Ti2NbRh2Cu2Al (space group Pmm2); mBEEF (remark: doubtful: it includes the strain energy of another functional's geometry); mixing energy relative to Ti₃Rh₂Cu₂Al and Nb₃Rh₂Cu₂Al in the Pmm2 structure 6.036 meV atom⁻¹